DFT results

Compound	Space group	Case	Method	Binding energy from the valence band top [eV]
AgTa(PO4)2	C2/m	Ag 3d5/2 core level	HSE06	364.23